Computed values

We ran DFT-PBEsol on silver-site magnesium (Mg(Ag)) in In4CuAg (I422, #97) (25% Mg) and found that its DOS within ~0.4 eV of EF is 0.371 states/eV per atom.